r2SCAN+rVV10 predicts that I2 on α-cristobalite SiO2(101) with 4.9 single silanols per nm² (not dissociated, surface concentration 0.61E14 cm-2) (remark: this method missed its lab check) has an Ead (negative values indicate attraction to the surface) of -0.49 eV.